Computed values

Within HSE06 ΔSCF on r2SCAN geometries, an In atom (with a share of the trapped electrons; neighbours O at 2.12, 2.14 and 2.17 Å; nearest metal Zn at 2.62 Å; 2.55 Å from the defect) at interstitial H (charge -1; as a hydroxyl; nearest metals In at 2.6 Å, Zn at 2.6 Å, Ga at 2.7 Å, Ga at 2.8 Å and In at 3.0 Å) in InGaZnO4 in the amorphous state (remark: not checked against measurements; a learned potential made the glass; metals trap two of the electrons, and in HSE06 such forms are almost never as stable as charge +1; includes a lasting rearrangement of the glass; without the cell's charged background, about 0.2 eV higher per unit of positive charge) is found to have an indium 3d core-level binding energy minus its mean value in the film without defects of -0.30 eV.